Calculated properties

| formula | symmetry | case | method | remark | ΔE_f [eV per atom] |
|---|---|---|---|---|---|
| rhombohedral In4SeS | R3m | (1+1) SL | DFT-PBEsol | - | -0.3 |
| rhombohedral InCdZn2Ca2Ba | R3m | (1+1) SL | PET-MAD-S 1.6 (machine-learned potential) | - | -0.3 |
| rhombohedral In2Ru4WTa | R-3m | (2+2) SL | DFT-r2SCAN | - | -0.2 |
| MgZnSi | Pmmn | 2 + 2 superlattice | WC | doubtful: it includes the strain energy of another functional's geometry | 0.0 |
| tetragonal Ag2Mg2AsP | P4mm | (1+1) SL | PET-OMAD-S (machine-learned potential) | - | -0.3 |
| trigonal CuAgRbCsTe2 | P3m1 | (1+1) SL | DFT-r2SCAN | - | -0.7 |
| monoclinic BaSiGe | P2/m | (1+1) SL | DFT-r2SCAN | - | -0.5 |
| tetragonal CoNbTa | P4/nbm | (2+2) SL | DFT-PBEsol | - | -0.2 |
| HfZrRu2N4 | P2/m | - | DFT (LDA) | doubtful: it includes the strain energy of another functional's geometry | -1.1 |
| tetragonal Cd4AuRh | P4/mmm | - | r²SCAN-L | - | -0.1 |
| monoclinic PtNiSrGe | P2/c | (2+2) SL | DFT-PBEsol | - | -0.6 |
| tetragonal ZnRu4V2Si | P4/mmm | (1+1) SL | AM05 | doubtful: it includes the strain energy of another functional's geometry | -0.5 |
| hexagonal GaAlTi4O2 | P-6m2 | (1+1) SL | DFT (LDA) | doubtful: it includes the strain energy of another functional's geometry | -1.7 |
| monoclinic CoVSiGe | P21/m | (2+2) SL | DFT-r2SCAN | - | -0.2 |
| Ti2W2C3 | C2/m | - | DFT-PBEsol | - | -0.6 |
| rhombohedral CaAsH | R3m | - | DFT-PBEsol | - | -0.7 |
| tetragonal BiIn2As | P-4m2 | - | DFT-PBEsol | - | 0.0 |
| rhombohedral ScCuO2 | - | - | BLYP | - | -2.6 |
| orthorhombic Ru2V5Ta5 | Pmmm | (1+1) SL | r²SCAN+SOC | doubtful: it includes the strain energy of another functional's geometry | -0.2 |
| Al4Se3STe2 | Cm | - | PBEsol+D3 | doubtful: it includes the strain energy of another functional's geometry | -0.7 |
| monoclinic Bi2Sn2InTl | Pm | (1+1) SL | optB86b-vdW | doubtful: it includes the strain energy of another functional's geometry | 0.0 |
| δ-Pd2Al3 | P-3m1 | - | DFT-PBEsol | - | -0.8 |
| tetragonal Ti2ON | P4/mmm | - | rMS-RPBEl | - | -1.9 |
| Cr2Co2SiGe | P-3m1 | 2 + 2 superlattice | PET-OMat-S (machine-learned potential) | - | -0.2 |